[r2SCAN] P_Ti at the (011) twin boundary in C54 TiSi₂, substituting on the most open Ti site, one solute atom per 1.13 nm², with a the shortest axis and c the longest (remark: not checked against measurements): segregation energy from a substitutional site in bulk TiSi2 (negative if bound) = -0.84 eV